Calculated properties

AgSn2(PO4)3 (R-3) / r²SCAN shifted to the HSE06 gap / refractive index at long wavelengths 1.66 / electronic permittivity 2.74 / refractive index at 589 nm 1.67 / birefringence at long wavelengths 0.017 / birefringence at 589 nm 0.017 / Abbe number 65